First-principles data

Compound	Symmetry	Functional	Average nearest-neighbor distance at the 12-coordinate Zn site [Å]
AlZn	Cm	DFT (r2SCAN)	2.782